Calculated properties

CoAs2O6 (space group P-31m)
functional: HSE06
calculated energy gap: 4.07 eV

Tl3CeTe3 (space group P2_1/m)
functional: r²SCAN+rVV10
calculated energy gap: 0.73 eV

Rb2VCl4 (space group I4/mmm)
functional: HSE06
calculated energy gap: 4.03 eV

Gd3GaCl3 (space group Pm-3m)
functional: HSE06
calculated energy gap: 0.00 eV

Ba4CoI2O12 (space group R-3m)
functional: HSE06
calculated energy gap: 3.01 eV

C12H14N4O4 (space group P-1)
functional: HSE06
calculated energy gap: 2.52 eV

K3Ce2AcSe6 (space group C2/m)
functional: HSE06
calculated energy gap: 3.11 eV

NbV2Se4 (space group C2/m)
functional: HSE06
calculated energy gap: 0.76 eV

Cs2MgZn3F12 (space group R-3m)
functional: HSE06
calculated energy gap: 0.00 eV

C38H28N2O8 (space group P-1)
functional: HSE06
calculated energy gap: 3.49 eV

Tl2CaF8 (space group C2/m)
functional: r2SCAN
calculated energy gap: 3.56 eV

C13H10N2O6S (space group P-1)
functional: r²SCAN+rVV10
calculated energy gap: 2.03 eV

K2MnBr6 (space group P2_1/c)
functional: HSE06
calculated energy gap: 0.85 eV

Na3Cr3USe8 (space group R-3m)
functional: HSE06
calculated energy gap: 1.28 eV

Fe3Ni2Ir4 (space group C2/m)
functional: r2SCAN
calculated energy gap: 0.00 eV

Co2Ta9Se6 (space group P-62m)
functional: r2SCAN
calculated energy gap: 0.00 eV

TlTaWO6 (space group Ima2)
functional: HSE06
calculated energy gap: 4.68 eV

CsTlSnCl6 (space group P312)
functional: HSE06
calculated energy gap: 3.70 eV

HgZn(SCN)4 (space group I-4)
functional: HSE06
calculated energy gap: 3.64 eV

Ca3AgAu (space group Pm)
functional: r2SCAN
calculated energy gap: 0.00 eV

BaSn2O3 (space group Pnna)
functional: HSE06
calculated energy gap: 1.48 eV

LiCrGe2O6 (space group P21/c)
functional: r²SCAN+U
calculated energy gap: 3.09 eV

CH3O3 (space group P2_1/c)
functional: HSE06
calculated energy gap: 5.16 eV

CaAl2Se2S2 (space group Cccm)
functional: GW (G0W0 from r²SCAN)
calculated energy gap: 5.01 eV

Rb2CrNpSe4 (space group P2/m)
functional: HSE06
calculated energy gap: 0.38 eV

C38H34N6 (space group P-1)
functional: HSE06
calculated energy gap: 2.00 eV

Y2Fe2Co15 (space group R-3m)
functional: r2SCAN
calculated energy gap: 0.00 eV

Fe5Si3 (space group Pbam)
functional: r2SCAN
calculated energy gap: 0.00 eV
experiment: Fe5Si3 (P63/mcm): band gap 0 eV (metallic, no gap)

Th2PuS3 (space group C2/m)
functional: HSE06
calculated energy gap: 0.00 eV

Ag2SiTe3 (space group Cmc2_1)
functional: HSE06
calculated energy gap: 1.30 eV

U2CmO6 (space group Cc)
functional: HSE06
calculated energy gap: 1.56 eV

LiZrNiGa (space group F-43m)
functional: r2SCAN
calculated energy gap: 1.02 eV